Calculated properties

crystal & symmetry & system & theory & atomic volume [Å³ per atom] \\
\hline
intermetallic Ca$_{3}$Y & P4/nmm & - & r2SCAN & 40.4 \\
intermetallic Ti$_{6}$Fe$_{2}$Co$_{3}$Ir & I4mm & -4.5% (110) biaxial strain & MACE-MPA-0 (machine-learned potential) & 13.1 \\
lutetium hafnium nitride LuHfN$_{2}$ & R$\bar{3}$m & - & r2SCAN & 12.3 \\
cadmium aluminum phosphide Cd$_{3}$Al$_{2}$P$_{4}$ & C2/c & - & PET-OMat-S (machine-learned potential) & 22.6 \\
MgZn2HgSe4 & Ama2 & - & HSE06 & 25.4 \\
Nb6AlGa & Amm2 & - & r2SCAN & 17.3 \\
barium aluminum titanium oxide BaAl$_{2}$TiO$_{6}$ & R$\bar{3}$ & - & MACE-MPA-0+D3(BJ) (machine-learned potential) & 13.7 \\
In4SeS & Amm2 & +1% biaxial strain in the (001) plane & HSE06 & 26.4 \\